First-principles data

| crystal | space group | case | theory | remark | highest zone-center phonon [cm⁻¹] |
|---|---|---|---|---|---|
| trigonal SrTiI2 | P-3m1, No. 164 | - | SevenNet-l3i5 (machine-learned potential) | without LO-TO splitting | 122 |
| rhombohedral IrCo3Si4 | R3, No. 146 | +2% strain along [0001], no Poisson relaxation | GFN1-xTB (tight binding) | without LO-TO splitting | 374 |